DFT results

## Fd-3m Bi2Sn2O7(110) on F-43m BeSe(110)
r2SCAN+rVV10 results
work of interfacial separation: 0.99 J/m^2
shortest interatomic distance across the interface: 1.54 Å